Calculated properties

ScVPSb (P6₃mc) by PET-MAD-S 1.6 (machine-learned potential) => lowest zone-centre optic mode frequency (negative when imaginary) 85.33 cm^-1
SnGeS4 (Cmmm) by MACE-MPA-0 (machine-learned potential) => lowest zone-centre optic mode frequency (negative when imaginary) -68.73 cm^-1
ordered Mg₀.₇₅Zn₀.₂₅S₀.₇₅Se₀.₂₅ (Pmm2), biaxial ε∥ = -3%, (001) plane by GGA-PBEsol => lowest zone-centre optic mode frequency (negative when imaginary) 47.45 cm^-1, mean electronic dielectric constant ε∞ 4.757, n_avg (long-wavelength limit, mean over directions) 2.181
wurtzite InP, +2% [0001] uniaxial strain by r²SCAN => lowest zone-centre optic mode frequency (negative when imaginary) 55.81 cm^-1
ordered Ge₀.₅Si₀.₅O₂ (Cmmm) by MACE-MPA-0 (machine-learned potential) => lowest zone-centre optic mode frequency (negative when imaginary) 192.3 cm^-1
SbAlPAs (Pmm2) by GGA-PBEsol => lowest zone-centre optic mode frequency (negative when imaginary) 85.00 cm^-1
Mn₂PtNi₉ (P4/mmm) by MACE-MPA-0 (machine-learned potential) => lowest zone-centre optic mode frequency (negative when imaginary) 88.60 cm^-1
BaAlSn (P6̄m2), in the BaAlGe lattice by r²SCAN => lowest zone-centre optic mode frequency (negative when imaginary) -68.69 cm^-1